First-principles data

Compound	Space group	System	Method	Lattice parameter a [angstrom]	b-axis length [angstrom]	Length of lattice vector c [angstrom]	Density ρ [g/cc]	Average nearest-neighbour interatomic distance [angstrom]	min. O–1NN distance [angstrom]
ordered Hf0.25Ti0.75O2	P2/m, no. 10	-1% biaxial strain in the (100) plane	DFT-LDA	4.661	2.969	9.120	5.921	1.950	1.939